Computed values

Q: What does optB88-vdW//r2SCAN+rVV10 give for the reaction O-H* + Hf(NEtMe)4 → O-Hf(NEtMe)3* + HNEtMe (Hf(NEtMe)4 = tetrakis(ethylmethylamido)hafnium) on amorphous InGaZnO4 surface with an OH density of 6.9 nm⁻² (2.33 nm² cell) (remark: not checked against measurements; one patch of a glass that a learned potential made; other bonds change too; the slab has a lower form)?
A: The ΔE_rxn (separated reactants → adsorbed products) is -3.40 eV, the ΔEr for non-interacting reactants going to non-interacting products is -2.27 eV and the desorption energy of the gaseous by-product is 1.13 eV.

Q: What does HSE06-D3(BJ)//r2SCAN+rVV10 give for tricarbonyl(trimethylenemethane)ruthenium adsorbed on a full inhibitor layer of butanethiol (bound by BuSH → C4H9S* + H*; 0.7 per nm²) on dehydrated a-SiO2 (1.4 free OH nm⁻², strained and exposed Si) (1.45 nm² cell) (remark: not checked against measurements; one patch of a glass that a learned potential made; the slab has a lower form)?
A: The energy of molecular adsorption, with negative values meaning bound is -0.73 eV.

Task: estimate the transition-state theory on optB88-vdW//r2SCAN+rVV10 (no better than guessing on published processes) result for the initial uptake of MoO2Cl2 with no inhibitor on O-covered W(110) (θ = 0.5 ML, threefold hollow, 2×1) versus amorphous HfO2 (6.7 OH per nm²) (precursor at 10 Pa) (remark: r2SCAN+rVV10 missed its lab check on sticking probabilities; first steps on ideal surfaces, not a film's selectivity; one patch of a glass that a learned potential made; the limits are for a further step that takes 1 s or no time; this approach missed its lab check on selectivity).
Answer: lower limit of log10 of the uptake rate on O-precovered W divided by that on HfO2 at 400 °C -1.2, lower limit of log10 of the uptake rate on O-precovered W divided by that on HfO2 at 550 °C -4.1, upper limit of log10 of the uptake rate on O-covered W over that on HfO2 at 400 °C 0.0 and upper limit of log10 of the uptake rate on O-covered W over that on HfO2 at 550 °C 0.1

Task: estimate the transition-state theory on HSE06-D3(BJ)//r2SCAN+rVV10 result for the reaction MoO2Cl2 → MoO2Cl* + Cl* on Ge(100)-(2×1), with one H on each dimer atom (1.28 nm² cell, gas at 10 Pa) (remark: r2SCAN+rVV10 missed its lab check on sticking probabilities; a lower path may exist; the product can fall back, so it assumes a further step that takes 1 s; with estimated vibrations).
Answer: lg(r_net / s⁻¹) per site, competing pathways excluded, T = 150 °C -14.5, lg(r_net / s⁻¹) per site, competing pathways excluded, T = 250 °C -12.2, lg(r_net / s⁻¹) per site, competing pathways excluded, T = 350 °C -12.3 and lg(r_net / s⁻¹) per site, competing pathways excluded, T = 450 °C -12.4

Q: What does r2SCAN+rVV10 give for H2 adsorbed on amorphous WO3 with 4.1 OH per nm² (a model of tungsten's native oxide), carrying the product of O-H* + Mo(cht)(CO)3 → O-Mo(CO)3(cht·H)* (1.46 nm² cell) (remark: not checked against measurements; one patch of a glass that a learned potential made; the precursor's own reaction is doubtful)?
A: The energy of molecular adsorption, with negative values meaning bound is -0.10 eV.

Task: estimate the r2SCAN+rVV10 result for the reaction Ru(cymene)(chd·H)* + H2 → RuH(cymene)* + chd·H2 on amorphous TiO2 at an OH density of 4.1 per nm² on which Ru(cymene)(chd) has bound as O-Ru(cymene)(chd·H)* by taking H from a surface O-H* (1.46 nm² cell) (remark: not checked against measurements; one patch of a glass that a learned potential made).
Answer: ΔE_rxn (separated reactants → adsorbed products) 0.29 eV, ΔEr for non-interacting reactants going to non-interacting products 1.23 eV, E(separated products) − E(separated reactants), with the surface annealed 1.13 eV and desorption energy of the gaseous by-product 0.94 eV

Task: estimate the transition-state theory on rev-vdW-DF2//r2SCAN+rVV10 result for (cyclopentadienyl)tris(dimethylamido)hafnium adsorbed on a full inhibitor layer of (dimethylamino)dimethyl(octyl)silane (bound by SiMe2(nOct)(NMe2) → SiC12H28N* + ½ H2; 1.3 per nm²) on bare Cu(111) surface (1.48 nm² cell) (remark: not checked against measurements; with estimated vibrations).
Answer: log10 of the rate constant for non-dissociative desorption in s⁻¹ at 150 °C 12.3

Q: What does optB88-vdW//r2SCAN+rVV10 give for tricarbonyl(trimethylenemethane)ruthenium adsorbed on bare WC(0001), ending in W (0.88 nm² cell) (remark: not checked against measurements; the adsorbed molecule has a nearly broken bond)?
A: The energy of molecular adsorption, with negative values meaning bound is -5.58 eV.

Q: What does transition-state theory on optB88-vdW//r2SCAN+rVV10 (no better than guessing on published processes) give for the initial uptake of bis(acetylacetonato)dicarbonylruthenium with no inhibitor on TiN(111), with a full layer of O in the places of the next N, and H on one O in three versus amorphous SiO2 with 4.1 OH per nm² (precursor at 10 Pa) (remark: r2SCAN+rVV10 missed its lab check on sticking probabilities; first steps on ideal surfaces, not a film's selectivity; one patch of a glass that a learned potential made; the limits are for a further step that takes 1 s or no time; the slab has a lower form; this approach missed its lab check on selectivity; uptake on SiO2 is rough; uptake on oxidised TiN is rough)?
A: The lower limit of log10 of the uptake rate on oxidised TiN over that on SiO2 at 150 °C is -6.7 and the upper limit of log10 of the uptake rate on oxidized TiN over that on SiO2 at 150 °C is 0.9.

Task: estimate the ωB97M-V//r2SCAN+rVV10 result for the reaction Si-H* + Hf(MeCp)2Me(OMe) → Si-Hf(MeCp)2(OMe)* + CH4 (Hf(MeCp)2Me(OMe) = methoxo(methyl)bis(methylcyclopentadienyl)hafnium) on NH2/H-terminated Si(100)-(2×1) (one of each per dimer, all NH2 on the same side of the dimer row) (1.18 nm² cell) (remark: r2SCAN+rVV10 missed its lab check on barriers).
Answer: saddle-point energy relative to the isolated reactants 0.91 eV

Task: estimate the transition-state theory on HSE06-D3(BJ)//r2SCAN+rVV10 result for H2 adsorbed on hydroxylated monoclinic ZrO2(-111), with 4.5 bridging OH per nm², carrying the product of O-H* + Mo(NtBu)2(NMe2)2 → O-Mo(NtBu)2(NMe2)* + HNMe2 (1.33 nm² cell) (remark: not checked against measurements).
Answer: Arrhenius Ea for molecular desorption at 250 °C 0.03 eV, log10 of the rate constant for non-dissociative desorption in s⁻¹ at 150 °C 12.6, log10 of the rate constant for non-dissociative desorption in s⁻¹ at 250 °C 12.7, log10 of the rate constant for non-dissociative desorption in s⁻¹ at 350 °C 12.7 and log10 of the rate constant for non-dissociative desorption in s⁻¹ at 450 °C 12.7

Q: What does r2SCAN+rVV10 give for the reaction Ru(PhEt)(Et-chd) → Ru(PhEt)* + Et-chd* (with further changes of bonds; Ru(PhEt)(Et-chd) = (1-ethyl-1,4-cyclohexadiene)(ethylbenzene)ruthenium) on pristine C54-TiSi2(001) (1.57 nm² cell) (remark: this method missed its lab check on barriers; a higher saddle may lie on the way; crowded by its periodic images; other bonds change too; the saddle may be that of another motion; the slab has a lower form)?
A: The saddle-point energy relative to the isolated reactants is -3.09 eV.

Task: estimate the rev-vdW-DF2//r2SCAN+rVV10 result for the reaction Hf(MeCp)2Me2 → Hf(MeCp)Me2* + MeCp* (Hf(MeCp)2Me2 = dimethylbis(methylcyclopentadienyl)hafnium) at a full inhibitor layer of aniline (bound by aniline → C6H6N* + ½ H2; 1.9 per nm²) on bare Ru(0001) surface (1.57 nm² cell) (remark: not checked against measurements; from a constrained structure, not a true saddle; other bonds change too).
Answer: saddle-point energy relative to the isolated reactants 0.59 eV, activation energy Ea referenced to the adsorbed state 1.42 eV and ETS(inhibited) − ETS(uninhibited), each at its best site 2.95 eV

Q: What does transition-state theory on r2SCAN+rVV10 (no better than guessing on published processes) give for the initial uptake of tetrakis(dimethylamido)hafnium with no inhibitor on pristine Ir(111) compared to a-HfO2 with a surface OH density of 6.7 per nm² (precursor at 10 Pa) (remark: this method missed its lab check on sticking probabilities; first steps on ideal surfaces, not a film's selectivity; one patch of a glass that a learned potential made; this approach missed its lab check on selectivity; uptake on Ir(111) may be too high)?
A: The log10[uptake rate on Ir(111) / uptake rate on HfO2] at 150 °C is 0.0, the log10[uptake rate on Ir(111) / uptake rate on HfO2] at 250 °C is 0.0 and the log10[uptake rate on Ir(111) / uptake rate on HfO2] at 350 °C is 0.0.

Task: estimate the transition-state theory on rev-vdW-DF2//r2SCAN+rVV10 result for the reaction HfCp(NMe2)3 → Hf(C5H5)(NMe2)2* + NMe2* (HfCp(NMe2)3 = (cyclopentadienyl)tris(dimethylamido)hafnium) on hydroxylated m-HfO2(-111) (2.3 terminal OH/nm², 2.3 bridging OH/nm²) (1.31 nm² cell, gas at 10 Pa) (remark: this method missed its lab check on sticking probabilities; with estimated vibrations).
Answer: log10 k_fwd (k_fwd in s⁻¹, adsorbed reactant) at 250 °C 9.5

Q: What does transition-state theory on HSE06-D3(BJ)//r2SCAN+rVV10 give for the reaction N-H* + MoCp2H2 → N-MoH(C5H5)2* + H2 (MoCp2H2 = bis(cyclopentadienyl)dihydridomolybdenum) at a full inhibitor layer of acetic acid (bound by AcOH + NH2* → C2H3O2* + NH3; 4.3 per nm²), less one molecule per cell, on a-Si3N4 with 4.3 NH2/nm² and 4.3 NH/nm² (1.16 nm² cell, gas at 10 Pa) (remark: not checked against measurements; a structure isn't fully relaxed; from a constrained structure, not a true saddle; its edge-sharing tetrahedra may be unusually reactive; one patch of a glass that a learned potential made; the slab has a lower form; with estimated vibrations)?
A: The lg(r_net / s⁻¹) per site, competing pathways excluded, T = 150 °C is -32.3, the lg(r_net / s⁻¹) per site, competing pathways excluded, T = 250 °C is -26.4 and the lg(r_net / s⁻¹) per site, competing pathways excluded, T = 350 °C is -22.4.

Q: What does transition-state theory on r2SCAN+rVV10 give for the reaction Ru(chd)(CO)3 → Ru(chd)(CO)2* + CO* (Ru(chd)(CO)3 = tricarbonyl(1,3-cyclohexadiene)ruthenium) at a full inhibitor layer of 3-hexyne (bound by hexyne → C6H9* + ½ H2; 2.8 per nm²) on clean TiN(100) (1.78 nm² cell, gas at 10 Pa) (remark: not checked against measurements; from a constrained structure, not a true saddle; with estimated vibrations)?
A: The Arrhenius activation energy of the reaction from the adsorbed state at 250 °C is 1.27 eV, the base-10 logarithm of the Arrhenius A factor for reaction from the adsorbed precursor state in s⁻¹ at 250 °C is 13.1, the log10 k_fwd (k_fwd in s⁻¹, adsorbed reactant) at 250 °C is 0.9, the log10 kr (reverse reaction, kr in s⁻¹) at 250 °C is 11.6 and the log10 of the site-normalized forward reaction rate in s⁻¹ at 250 °C, treating the reaction as irreversible is -9.0.

Q: What does transition-state theory on optB88-vdW//r2SCAN+rVV10 give for tetrakis(dimethylamido)hafnium adsorbed on a full inhibitor layer of CF3C2H4SH (bound by CF3C2H4SH → C3H4SF3* + ½ H2; 6.1 per nm²) on bare W(110) surface (1.48 nm² cell) (remark: not checked against measurements; with estimated vibrations)?
A: The log10 of the rate constant for non-dissociative desorption in s⁻¹ at 150 °C is 10.5 and the log10 of the rate constant for non-dissociative desorption in s⁻¹ at 250 °C is 12.2.

Q: What does HSE06-D3(BJ)//r2SCAN+rVV10 give for the reaction O-[C6H11]* + Hf(NMe2)4 → O-Hf(NMe2)3* + [C6H11]NMe2* (Hf(NMe2)4 = tetrakis(dimethylamido)hafnium) at a full inhibitor layer of 3-hexyne (bound by hexyne + H* → C6H11*; 2.8 per nm²), less one molecule per cell, on OH-covered wurtzite CoO(0001) (5.7 bridging OH/nm²) as a model for the native oxide on Co (1.40 nm² cell) (remark: not checked against measurements; an unconfirmed saddle)?
A: The saddle-point energy relative to the isolated reactants is 0.71 eV and the activation energy Ea referenced to the adsorbed state is 1.66 eV.

Task: estimate the transition-state theory on HSE06-D3(BJ)//r2SCAN+rVV10 result for the reaction O-H* + Mo(NtBu)2(NMe2)2 → O-Mo(NtBu)2(NMe2)* + HNMe2 (Mo(NtBu)2(NMe2)2 = bis(tert-butylimido)bis(dimethylamido)molybdenum) at a full inhibitor layer of ethanol (bound by EtOH + OH* → C2H5O* + H2O; 5.4 per nm²), less one molecule per cell, on amorphous Al2O3 surface with an OH density of 7.2 nm⁻² (1.11 nm² cell, gas at 10 Pa) (remark: not checked against measurements; crowded by its periodic images; from a constrained structure, not a true saddle; one patch of a glass that a learned potential made; the slab has a lower form; the top may be a constrained point on the way into the layer; with estimated vibrations).
Answer: log10 k_fwd (k_fwd in s⁻¹, adsorbed reactant) at 250 °C -13.4

Task: estimate the transition-state theory on r2SCAN+rVV10 result for the reaction O-H* + MoO2Cl2 → O-MoO2Cl* + HCl on GaN(0001) with 3/4 ML OH and 1/4 ML H2O on the top-layer Ga atoms (1.05 nm² cell, gas at 10 Pa) (remark: not checked against measurements; other bonds change too; the polar slab has an unscreened field; the slab has a lower form).
Answer: kB T² d ln k_des/dT for the gaseous product at 250 °C 0.35 eV, log10 of the product desorption prefactor in s⁻¹ (250 °C) 15.6 and 250 °C desorption rate constant of the gaseous product, as log10(k/s⁻¹) 12.2

Task: estimate the r2SCAN+rVV10 result for MoO2Cl2 adsorbed on a full inhibitor layer of aniline (bound by aniline → C6H6N* + ½ H2; 3.9 per nm²), less one molecule per cell, on bare cubic TaN(100), distorted (1.54 nm² cell) (remark: its electronic state is in doubt; the ideal slab's distortion is peculiar to this cell).
Answer: d(Cl_ads–Ta_surf), shortest 2.44 Å, d(O_ads–Ta_surf), shortest 1.80 Å, precursor Mo height relative to the top of the undisturbed layer (highest heavy atom) -2.9 Å and q_Bader of the adsorbed molecule -1.96 e

Q: What does transition-state theory on optB88-vdW//r2SCAN+rVV10 give for MoCl5 adsorbed on a full inhibitor layer of acetylacetone (enol) (bound by Hacac + OH* → C5H7O2* + H2O; 2.5 per nm²) on OH-terminated disordered RuO2 layer on Ru(0001) at 3.8 OH/nm², modelling native ruthenium oxide (1.57 nm² cell) (remark: not checked against measurements; its electronic state is in doubt; one patch of a glass that a learned potential made; with estimated vibrations)?
A: The Arrhenius Ea for molecular desorption at 400 °C is 1.78 eV, the log10 of the rate constant for non-dissociative desorption in s⁻¹ at 250 °C is 1.9, the log10 of the rate constant for non-dissociative desorption in s⁻¹ at 400 °C is 5.7 and the log10 of the rate constant for non-dissociative desorption in s⁻¹ at 550 °C is 8.1.

Q: What does transition-state theory on optB88-vdW//r2SCAN+rVV10 give for the reaction MoCl5 → MoCl4* + Cl* at a full inhibitor layer of butanethiol (bound by BuSH → C4H9S* + ½ H2; 5.0 per nm²) on (2×1)-O/Mo(110) with 1/2 ML of O at 3-fold sites (1.82 nm² cell, gas at 10 Pa) (remark: not checked against measurements; each molecule is taken to wait as the bound ion; from a constrained structure, not a true saddle; includes a rearrangement of the surface; the adsorbed precursor is ionized, so this holds only at about one per cell; the product can fall back, so it assumes a further step that takes 1 s; with estimated vibrations)?
A: The lg(r_net / s⁻¹) per site, competing pathways excluded, T = 250 °C is -16.7, the lg(r_net / s⁻¹) per site, competing pathways excluded, T = 400 °C is -12.4 and the lg(r_net / s⁻¹) per site, competing pathways excluded, T = 550 °C is -10.7.